HSE06 hybrid DFT predicts that a Si vacancy with added 4 H near the interface of SiO2 on the polar faces of 4H-SiC (3.2 Å into the 4H-SiC from interface 1, the Si face, (0001), of 4H-SiC against SiO2) (remark: one site in one model; not checked against measurements) has a binding energy (positive if bound) relative to 4 free H atoms (Fermi level at the CBM of 4H-SiC) of 13.14 eV.